hydroxylated monoclinic HfO2(-111), with 2.3 terminal OH and 2.3 bridging OH per nm², N atom (in C9H17HfN2O3; bonded to 2 C and Hf, and to Hf of the surface; one of 2 alike) of the adsorbed product of the step O-Hf(C5H5)(NMe2)2* + O3 → O-Hf(NMe2)2(C5H5O3)* (earlier: HfCp(NMe2)3 binds at O-H and loses NMe2 as HNMe2), coverage 0.76 per nm² by HSE06 ΔSCF on r²SCAN+rVV10 geometries (remark: not checked against measurements; the product may have lower forms) -> core-level N 1s binding-energy shift (relative to N bonded to 2 C and Hf in gaseous HfCp(NMe2)3, a mean over 3 such atoms) 0.29 eV
bulk AlAs (F-43m) in which S substitutes for 6.25% of the As (N_S = 1.4×10²¹ cm⁻³), neutral dopants arranged periodically, fixed undoped r2SCAN cell, without spin-orbit interaction by r2SCAN meta-GGA (remark: the same calculation in HSE06 missed its lab check) -> Fermi level above the valence band edge 2.326 eV, optical effective mass of the electrons 0.438 m_e, unscreened plasma energy 2.07 eV
V2N (P-31m), interstitial Mg by optB86b-vdW on r²SCAN geometries (remark: not checked against measurements; it pushes an atom of V off its site) -> solution energy (against bulk Mg) 6.46 eV
gallium nitride, complex formed by a gallium monovacancy and phosphorus at the nitrogen position, M_tot = 1 μ_B at q = -2, M_tot = 0 μ_B at q = -3 by r2SCAN meta-GGA (remark: the same atoms are lower as another defect; one charge would lose its carrier to a band; such values missed their lab check) -> emission width at 0 K (hole capture at charge -3) 0.34 eV
a rearranged form of bare C54-TiSi2(001), after adsorbing 3.8 O per nm², 1.57 nm² cell by r²SCAN+rVV10 (remark: a rebuilt layer, which a real surface needn't reach) -> mean Bader charge before the modification (surface Si bonded to 1 O of the added atoms) -0.59 e, mean Bader charge after the modification (surface Si bonded to 1 O of the added atoms) 0.23 e, mean length of the intact back bonds to Si, Ti before the modification (surface Si bonded to 1 O of the added atoms) 2.560 Å, mean length of the intact back bonds to Si, Ti after the modification (surface Si bonded to 1 O of the added atoms) 2.516 Å
Si(110):H (1 H per topmost Si), ordered monolayer of the alkyne C8H6 (Si-H* + R-C≡CH → Si-CH=CHR*, R = phenyl), molecules packed at 3.19 per nm², 2 to a cell by optB88-vdW on rev-vdW-DF2 geometries (remark: not checked against measurements) -> reaction energy per molecule (from the uncoated surface and the gas, negative if favourable) -2.49 eV
the reaction BHOC(CH3)(CHC(CH3)(O))* → acac* + BH* on Ir(100), acac: acetylacetonate by harmonic transition-state theory on rev-vdW-DF2 (remark: this method missed its lab check on barriers) -> log10 of the forward rate constant in s⁻¹ (200 °C) 5.8, log10 of the forward rate constant in s⁻¹ (300 °C) 7.1, log10 of the forward rate constant in s⁻¹ (400 °C) 7.9, log10 of the backward rate constant in s⁻¹ (300 °C, per site at unit coverages) 3.1
tetragonal germanium dioxide, osmium at the germanium position, charge +1, spin 3/2, about D2h symmetry, nucleus: O with 2 Ge at 1.90 to 1.95 Å and 1 Os at 1.93 Å, 1.93 Å from the atom with the most spin, mean of 4 alike by DD-PBE0 on HSE06 geometries (remark: the ground state is unsure) -> isotropic ¹⁷O hyperfine coupling a -3.10 MHz, axial ¹⁷O hyperfine coupling b (A∥ = a + 2b) -5.59 MHz, quadrupole coupling eQVzz/h of ¹⁷O 6.60 MHz, net spin on the atom (in its Voronoi cell) 0.141 electrons
theta-alumina, complex formed by an oxygen monovacancy and gallium at the aluminum position, charge +1, spin 1/2, on the Al site with 4 O at a mean 1.77 Å and the O site with 3 Al at a mean 1.83 Å, about Cs symmetry, nucleus: Ga with 3 O at 1.83 to 1.87 Å, part of the defect and with the most spin by PBEsol on HSE06 geometries (remark: this charge is never the stable one; the isotropic part lacks core polarization) -> isotropic ⁶⁹Ga hyperfine coupling a 2172 MHz, axial ⁶⁹Ga hyperfine coupling b (A∥ = a + 2b) 79.5 MHz
diffusion of the pair of substitutional Al and a vacancy on Ta sites along the (10-11) twin boundary in WC-type TaN by r2SCAN meta-GGA (remark: not checked against measurements; not relaxed in its magnetic state) -> migration barrier in the easiest direction minus the bulk's -0.65 eV, migration barrier in the easiest direction minus the bulk's, plus the segregation energy -2.47 eV
InAlP2 (P-4m2) with Zn on 3.12% of the Al sites (3.4×10²⁰ cm⁻³), ordered alloy, periodic array of neutral dopants, at the undoped r2SCAN lattice, no spin-orbit coupling by r2SCAN meta-GGA (remark: not checked against measurements) -> Fermi level below the valence band edge 0.142 eV, Fermi level below the conduction band edge 2.038 eV
oxygen adatom on iodine-precovered molybdenum (110) (5.3 × 10¹⁴ I atoms/cm²), 1.12 nm² of surface per periodic cell by r²SCAN+rVV10//rev-vdW-DF2 (remark: the same calculation in rev-vdW-DF2 missed its lab check on clean surfaces) -> formation energy (against H2O(g) and H2(g)) -1.61 eV, change in adsorption energy from the clean surface (positive if weaker) 0.31 eV
hydroxylated rutile SnO2(110), with 4.7 terminal OH and 4.7 bridging OH per nm², reaction OH* + EtOH → OEt* + H2O (surface group's replacement), 1.29 nm² cell by r²SCAN+rVV10 (remark: sensitive to the slab's thickness) -> zero-point correction to the activation barrier (from the adsorbed state) -0.02 eV, zero-point correction to the transition-state energy (relative to the separated reactants) 0.03 eV, zero-point correction to the adsorption energy before reaction 0.05 eV, zero-point correction to the reaction energy (from the separated reactants to the separated products) -0.09 eV
GaAs (F-43m) with Hg on 6.25% of the Ga sites (1.4×10²¹ cm⁻³), periodic array of neutral dopants, at the undoped r2SCAN lattice, no spin-orbit coupling by r2SCAN meta-GGA (remark: not checked against measurements) -> Fermi level below the valence band edge (undoped host with as many holes in rigid bands) 0.348 eV, density of states at the Fermi level (undoped host with as many holes in rigid bands) 6.4e+21 per eV per cm³
insertion reaction Ta(CH3)3Cl2 + GeH2 → Ta(GeH2CH3)(CH3)2Cl2 in the gas phase by CCSD(T)//ωB97X-D3(BJ) (remark: the same calculation in ωB97M-V missed its lab check on activation energies; part of the path wasn't followed, so the barrier may be higher; its basis overbinds saddles with such heavy atoms, so the barrier is probably too low) -> transition-state enthalpy at 298 K (relative to the separated reactants, singlet path) -18.3 kJ/mol
reaction Ru(dmbd)(CO)3* → Ru(CH3C(CH2)C(CH2)CH2)(CO)3* + H* on Al-terminated RuAl(100) precovered with 4.3 C2H5 per nm², 1.61 nm² cell, dmbd: 2,3-dimethylbutadiene by RPBE//rev-vdW-DF2 -> energy of the transition state relative to the gas-phase reactant 4.18 eV
amorphous multicomponent oxide with In, Ga and Zn cations in a mole ratio of 2:1:2, O atom (neighbours Ga at 1.84 Å (which has 4 O), Zn at 1.87 Å (3 O), Zn at 1.91 Å (4 O); 3.33 Å from the defect) at an O vacancy (charge 0; the missing O was bonded to 2 In and 1 Zn; nearest metals In at 1.9 Å, Zn at 2.3 Å, Zn at 2.6 Å, In at 2.7 Å and Zn at 3.2 Å), 1 eV line broadening, absolute energy scale set by the measured peak of ZnO by r²SCAN with half a core hole (remark: not checked against measurements; a learned potential made the glass; it may ionize in a larger cell) -> peak cross-section of the O K-edge absorption (1st of 6 peaks) 0.78 Mb, peak cross-section of the O K-edge absorption (2nd of 6 peaks) 0.89 Mb, peak cross-section of the O K-edge absorption (3rd of 6 peaks) 1.04 Mb, peak cross-section of the O K-edge absorption (4th of 6 peaks) 0.80 Mb, peak cross-section of the O K-edge absorption (5th of 6 peaks) 0.57 Mb, peak cross-section of the O K-edge absorption (6th of 6 peaks) 0.45 Mb
amorphous Ga-Zn-O with Ga:Zn = 2:1, O atom (neighbours Ga at 1.83 Å (which has 4 O), Ga at 1.91 Å (4 O), Zn at 1.93 Å (4 O)), no defects, quench #2, broadening = 1 eV, energy calibrated to expt. ZnO peak by LAK with a full core hole on r²SCAN geometries (remark: not checked against measurements; a learned potential made the glass) -> peak cross-section of the O K-edge absorption (1st of 3 peaks) 1.31 Mb, peak cross-section of the O K-edge absorption (2nd of 3 peaks) 0.65 Mb, peak cross-section of the O K-edge absorption (3rd of 3 peaks) 0.64 Mb
α-Ti (P63/mmc), Ni migration by the vacancy mechanism, path: the lowest for long-range travel within one plane, on Ti's site, paired with a vacancy of Ti by r2SCAN meta-GGA -> migration barrier 0.91 eV
Er-doped polar orthorhombic Hf0.5Zr0.5O2 (Pca2₁) with Er on 6.25% of cation sites and charge-compensating vacancies on 1.56% of O sites, (001) film, 0% biaxial strain, Hf15Zr15Er2O63 SQS cell, homogeneous polarization switching with polar and spacer layers interchanged by r2SCAN meta-GGA (remark: not checked against measurements) -> energy of the reversed state relative to the start, with the dopants left in place 15.4 meV per formula unit, spontaneous polarization (half the charge switched along c) 46.9 μC/cm²
clean Ru(0001), C atom (bonded to 3 H and C; one of 9 alike) of intact adsorbed Ta(NtBu)(NEt2)3, at a coverage of 0.63/nm² by RPBE ΔSCF on r²SCAN+rVV10 geometries (remark: its lab check passed, but had no case like this; a charge-transfer final state, so the main line may lie higher) -> core-level C 1s binding energy (from the Fermi level, calibrated to one measured line) 285.16 eV
polar o-phase (Pca21) Hf0.5Zr0.5O2 (010) film with 6 layers of metal ions and vacuum on both sides, polar axis c, Hf and Zr in alternate planes, 2×1 cell, bare, doped with 1 Sr for Hf and 1 O vacancy per 53 Å² cell, dopants in the outermost cation layer by r²SCAN+rVV10 (remark: not checked against measurements) -> mean change on doping in the bond vectors of cation layer 1 (counted from the face near the dopants) 0.75 Å, mean change on doping in the bond vectors of cation layer 2 (counted from the face near the dopants) 0.19 Å, mean change on doping in the bond vectors of cation layer 3 (counted from the face near the dopants) 0.06 Å, mean change on doping in the bond vectors of cation layer 4 (counted from the face near the dopants) 0.03 Å, mean change on doping in the bond vectors of cation layer 5 (counted from the face near the dopants) 0.01 Å, mean change on doping in the bond vectors of cation layer 6 (counted from the face near the dopants) 0.01 Å
1T-HfS2 (P-3m1), Pb on Hf's site by DD-RSH-CAM -> distance from the Pb atom to its nearest neighbour, S (charge 0) 2.62 Å, displacement of the Pb atom from the lattice site (charge 0) 0.00 Å, distance from the Pb atom to its nearest neighbour, S (charge -1) 2.69 Å, displacement of the Pb atom from the lattice site (charge -1) 0.02 Å, distance from the Pb atom to its nearest neighbour, S (charge -2) 2.75 Å, displacement of the Pb atom from the lattice site (charge -2) 0.02 Å
one N atom on free-standing graphene with a four-atom hole (one C and its three neighbours) by r²SCAN+rVV10 (remark: barely checked against measurements) -> binding energy (at its deepest site, against the free atom, positive if bound) 7.93 eV, energy relative to ½ N2 (at its deepest site) -3.15 eV, energy relative to an adatom on the pristine sheet (at its deepest site) -7.47 eV
amorphous In-Ga oxide (In:Ga = 1:1), Ga atom (with a share of the trapped electrons; neighbours O at 1.90, 1.90 and 1.97 Å; nearest metal In at 2.71 Å; 1.44 Å from the defect) at an O vacancy with one H 2.1 Å away (charge -1; as H on metal; the missing O was bonded to 1 In and 2 Ga; the metals nearest to the vacant site are Ga at 1.4 Å, In at 1.7 Å, Ga at 2.5 Å, Ga at 3.4 Å and Ga at 3.4 Å) by LAK on r²SCAN geometries (remark: such values missed their lab check; a learned potential made the glass; the structure isn't a minimum in HSE06; metals trap two of the electrons, and in HSE06 such forms are almost never as stable as charge +1) -> quadrupole coupling C_Q of ⁷¹Ga -21.8 MHz, field-gradient asymmetry η 0.54
Ge(111) with a monolayer of Cl (one on each outermost Ge atom), etch step (*Ge)3GeCl + NH3(g) → (*Ge)3Ge(NH2) + HCl(g) (NH3 replacing Cl), computational cell spanning 1.25 nm² in the surface plane by rev-vdW-DF2//r²SCAN+rVV10 (remark: r2SCAN+rVV10 missed its lab check on barriers; other bonds change too) -> activation barrier (from an intermediate) 0.82 eV
reaction Pt(CH2CHCH2)2(g) + O3(g) → Pt(s) + 2 CH2CCH2(g) + O2(g) + H2O(g) by ωB97M(2) with measured sublimation enthalpies (remark: the same calculation in ωB97M-V missed its lab check) -> reaction enthalpy at 298 K -2.50 eV
reaction V(NCO)4(g) + e⁻ → V(NCO)3⁺(g) + NCO(g) + 2e⁻ by r²SCAN-D4//ωB97X-D3(BJ) (remark: not checked against measurements) -> thermochemical threshold energy at 0 K 11.72 eV
amorphous In-Ga-Zn oxide (In:Ga:Zn = 2:3:1), Ga atom (bonded to 4 O; to 5 O without the defect; 2.19 Å from the defect) at an O vacancy (charge 0; the missing O was bonded to 1 In and 2 Ga; nearest metals Ga at 1.6 Å, In at 1.7 Å, Ga at 2.2 Å, Zn at 2.9 Å and In at 3.1 Å) by HSE06 on r²SCAN geometries (remark: such values missed their lab check; a learned potential made the glass) -> quadrupole coupling C_Q of ⁷¹Ga 27.1 MHz
interstitial O in amorphous Ga-Zn oxide (Ga:Zn = 1:2), charge -2, as an oxide ion, with O bonded to Zn at 1.94 Å, Ga at 1.94 Å, Zn at 1.98 Å, Zn at 2.27 Å by r2SCAN meta-GGA (remark: a learned potential made the glass) -> highest harmonic wavenumber of the defect's atoms, with the host held 592 cm-1, Bader charge of that O -1.29 e
N on O's site in amorphous Ga-Zn oxide (Ga:Zn = 5:1), at an O site originally bonded to Ga at 1.84 Å, Ga at 1.86 Å, Ga at 2.01 Å by HSE06 hybrid DFT (remark: a learned potential made the glass; not checked against measurements, and a related check on crystals missed; one site in one model; may include the glass's own relaxation; includes a lasting rearrangement of the glass) -> transition level above valence band (+1/-1) 1.99 eV
InGaZnO4 in the R3m structure with 25% B occupancy of the Zn positions (dopant density 3.1×10²¹ cm⁻³), Ga and Zn on separate crystal planes, periodically arranged neutral dopants, cell fixed to the undoped r2SCAN one, site point group m, spin-orbit interaction omitted by LAK on r²SCAN geometries (remark: the same calculation in HSE06 missed its lab check; the host is distorted throughout the cell; another form is close in energy, and other methods may prefer it) -> rise of the absorption edge (undoped host with as many electrons in rigid bands) 1.960 eV, optical effective mass (undoped host with as many electrons in rigid bands) 0.646 m_e, unscreened plasma energy (undoped host with as many electrons in rigid bands) 2.56 eV